DFT results

ordered Ta₀.₅Nb₀.₅W₀.₅Mo₁.₅ (space group Pm, no. 6) by PET-OMat-S (machine-learned potential) -> bulk elastic modulus 237 GPa
TaNb6In (space group Pm-3) by SevenNet-0 (machine-learned potential) -> bulk elastic modulus 159 GPa
ordered Al₀.₂₅In₀.₇₅OCl (space group Fmm2, no. 42) by SevenNet-0+D3(BJ) (machine-learned potential) -> bulk elastic modulus 32 GPa
V₃Co₆Zn₂Ga (space group Immm, no. 71) by PET-OMat-S (machine-learned potential) -> bulk elastic modulus 193 GPa
ordered Rb₀.₅Cs₀.₅ZnAs₀.₂₅P₀.₇₅ (space group Cm, no. 8) by PBEsol -> bulk elastic modulus 38 GPa
Y3SiC (space group Pm-3m) by PBEsol -> bulk elastic modulus 92 GPa
LaCu₂Si (space group R3̄m, no. 166) by HISS -> bulk elastic modulus 90 GPa
Zn₅CdS₂Se₄ (space group P1, no. 1) by MACE-MPA-0 (machine-learned potential) -> bulk elastic modulus 57 GPa
LiTaOsSi (space group F-43m) by PBEsol -> bulk elastic modulus 216 GPa
SrTiPt₂Sn (space group I4̄m2, no. 119) by PET-MAD-S 1.6 (machine-learned potential) -> bulk elastic modulus 101 GPa
ordered Mg₀.₂₅Cd₀.₅Zn₀.₂₅S (space group R3m, no. 160) by PBEsol -> bulk elastic modulus 63 GPa
Ca2AgSb (space group Fm-3m) by PET-MAD-S 1.6+D3(BJ) (machine-learned potential) -> bulk elastic modulus 42 GPa